Calculated properties

crystal & symmetry & case & functional & remark & result \\
\hline
monoclinic HfO2 & P21/c & C on O's site next to Lu on Hf's site, charge 0, spin 1/2, on the O site with 3 Hf at a mean 2.08 Å, about C1 symmetry, nucleus: O with 3 Hf at 2.05 to 2.09 Å, 2.76 Å from the atom with the most spin & r2SCAN on HSE06 geometries & - & quadrupolar coupling constant χ of oxygen-17 -0.77 MHz; spin-up minus spin-down electron count in the atom's Voronoi cell 0.030 electrons \\
hafnon (hafnium(IV) silicate) & - & (N$_\text{O}$ + N$_\text{O}$) complex, charge -1, spin 1/2, about C1 symmetry, nucleus: O with 1 Si at 1.63 Å and 2 Hf at 2.12 to 2.25 Å, 2.81 Å from the atom with the most spin & r2SCAN on HSE06 geometries & this charge is never the stable one; the sign means little, as η is near 1 & quadrupolar coupling constant χ of oxygen-17 -2.51 MHz \\
alpha-Al2O3 & R-3c & Ca on Al's site next to Si on Al's site, charge -1, spin 1/2, about C1 symmetry, nucleus: O with 3 Al at 1.80 to 1.94 Å, 2.36 Å from the atom with the most spin & r2SCAN on HSE06 geometries & this charge is never the stable one & quadrupolar coupling constant χ of oxygen-17 2.12 MHz; spin-up minus spin-down electron count in the atom's Voronoi cell 0.087 electrons \\
rutile TiO2 & P42/mnm & Ir on Ti's site, charge +3, spin 1, about D2h symmetry, nucleus: O with 3 Ti at 1.93 to 2.01 Å, 3.5 Å from the atom with the most spin, mean of 4 alike & PBEsol on HSE06 geometries & the ground state is unsure; the sign means little, as η is near 1 & quadrupolar coupling constant χ of oxygen-17 -1.02 MHz \\
MgO & Fm-3m & Na on Mg's site, charge 0, spin 1/2, about Cs symmetry, nucleus: O with 5 Mg at 2.02 to 2.12 Å and 1 Na at 2.21 Å, 3.09 Å from the atom with the most spin & HSE06 & HSE06, which gave the structure, may spread the hole too far; its structure isn't quite that of the measured centre; the sign means little, as η is near 1 & quadrupolar coupling constant χ of oxygen-17 -1.40 MHz; quadrupole asymmetry parameter 0.99 \\
alpha-quartz silicon(IV) oxide & - & (Ga$_\text{Si}$ + As$_\text{Si}$) complex, charge -1, spin 1/2, about C1 symmetry, nucleus: O with 2 Si at 1.60 to 1.61 Å, 4.21 Å from the atom with the most spin & r2SCAN on HSE06 geometries & this charge is never the stable one & quadrupolar coupling constant χ of oxygen-17 -4.65 MHz; spin-up minus spin-down electron count in the atom's Voronoi cell 0.013 electrons \\
wurtzite zinc monoxide & - & (Sn$_\text{Zn}$ + Cu$_\text{Zn}$) complex, charge +2, spin 1/2, about C1 symmetry, nucleus: O with 1 Cu at 1.91 Å and 3 Zn at 1.97 to 2.00 Å, 1.91 Å from the atom with the most spin & r2SCAN on HSE06 geometries & - & quadrupolar coupling constant χ of oxygen-17 -2.38 MHz; spin-up minus spin-down electron count in the atom's Voronoi cell 0.117 electrons \\
HfZrO4 & Pc & Al on Zr's site next to N on O's site, polar orthorhombic phase, Hf and Zr in alternate (001) planes, charge +3, spin 1/2, on the O site with 1 Hf and 2 Zr at a mean 2.11 Å, about C1 symmetry, nucleus: O with 1 N at 1.35 Å and 2 Hf at 2.22 to 2.30 Å, 1.35 Å from the atom with the most spin & r2SCAN on HSE06 geometries & - & quadrupolar coupling constant χ of oxygen-17 -13.0 MHz; spin-up minus spin-down electron count in the atom's Voronoi cell 0.124 electrons \\
sinoite (disilicon dinitride oxide) & - & point defect Cr$_\text{Si}$, charge 0, spin 1, about C1 symmetry, nucleus: O with 1 Si at 1.63 Å and 1 Cr at 1.73 Å, 1.73 Å from the atom with the most spin & r2SCAN on HSE06 geometries & - & quadrupolar coupling constant χ of oxygen-17 -3.37 MHz; spin-up minus spin-down electron count in the atom's Voronoi cell 0.018 electrons \\
cubic Y2O3 & Ia-3 & Al on Y's site next to Si on Y's site, charge 0, spin 1/2, on the Y site with 6 O at a mean 2.28 Å and the Y site with 6 O at a mean 2.28 Å, about C1 symmetry, nucleus: O with 4 Y at 2.22 to 2.30 Å, 4.18 Å from the atom with the most spin & DD-PBE0 on HSE06 geometries & this charge is never the stable one; the sign means little, as η is near 1 & quadrupolar coupling constant χ of oxygen-17 -0.77 MHz \\
rutile germanium(IV) oxide & P4$_{2}$/mnm & (N$_\text{O}$ + As$_\text{Ge}$) complex, charge +1, spin 1/2, about Cs symmetry, nucleus: O with 3 Ge at 1.87 to 1.91 Å, 2.69 Å from the atom with the most spin, mean of 2 alike & r2SCAN on HSE06 geometries & - & quadrupolar coupling constant χ of oxygen-17 7.69 MHz; spin-up minus spin-down electron count in the atom's Voronoi cell 0.020 electrons \\
monoclinic zirconium(IV) oxide & P2$_{1}$/c & (Ta$_\text{Zr}$ + Ge$_\text{Zr}$) complex, charge 0, spin 1/2, about C1 symmetry, nucleus: O with 3 Zr at 2.09 to 2.18 Å, 2.54 Å from the atom with the most spin & r2SCAN on HSE06 geometries & this charge is never the stable one & quadrupolar coupling constant χ of oxygen-17 -1.29 MHz; spin-up minus spin-down electron count in the atom's Voronoi cell 0.046 electrons \\
tetragonal SrTiO3 & I4/mcm & Zn on Ti's site, charge -1, spin 1/2, about C1 symmetry, nucleus: O with 2 Ti at 1.89 to 2.08 Å and 3 Sr at 2.70 to 2.79 Å, 5.1 Å from the atom with the most spin & PBEsol on HSE06 geometries & this charge is never the stable one; some of the distortion may be the host's own; the sign means little, as η is near 1 & quadrupolar coupling constant χ of oxygen-17 1.05 MHz \\
monoclinic gallium sesquioxide & - & (Fe$_\text{Ga}$ + C$_\text{O}$) complex, charge +3, spin 2, on the Ga site with 6 O at a mean 2.00 Å and the O site with 3 Ga at a mean 1.87 Å, about Cs symmetry, nucleus: O with 3 Ga at 1.87 to 2.09 Å and 1 Fe at 2.15 Å, 2.15 Å from the atom with the most spin & r2SCAN on HSE06 geometries & - & quadrupolar coupling constant χ of oxygen-17 3.23 MHz; spin-up minus spin-down electron count in the atom's Voronoi cell 0.067 electrons \\
zircon-type ZrSiO$_{4}$ & - & (Y$_\text{Zr}$ + P$_\text{Si}$) complex, charge +1, spin 1/2, about Cs symmetry, nucleus: O with 1 Si at 1.60 Å and 2 Zr at 2.15 to 2.30 Å, 2.67 Å from the atom with the most spin, mean of 2 alike & r2SCAN on HSE06 geometries & the sign means little, as η is near 1 & quadrupolar coupling constant χ of oxygen-17 -1.91 MHz \\
C & Fd-3m & O on C's site next to S on C's site, charge +1, spin 1/2, about Cs symmetry, nucleus: O with 2 C at 1.39 Å, part of the defect, 2.02 Å from the atom with the most spin & r2SCAN on HSE06 geometries & - & quadrupolar coupling constant χ of oxygen-17 -13.3 MHz; spin-up minus spin-down electron count in the atom's Voronoi cell 0.085 electrons \\